Calculated properties

r2SCAN+rVV10 run on Ge(100)-(2×1)-Cl with Cl–Ge–Ge–Cl dimers, after uptake of 12.5 O per nm², 1.28 nm² surface cell (remark: a rebuilt layer, which a real surface needn't reach; from a provisional projection) finished: mean O-Ge ICOHP (added O bonded to 2 Ge, with at least one of those over 0.6 Å above it) = -7.60 eV, mean O-Ge bond order ICOBI (added O bonded to 2 Ge, with at least one of those over 0.6 Å above it) = 0.78